{"compound": "ScTa2Ru2 intermetallic", "space_group": "No. 63", "method": "r2SCAN", "average Bader volume of Sc [Å^3]": 9.9, "average Bader volume of Ta [Å^3]": 15.9, "average Bader volume of Ru [Å^3]": 20.2}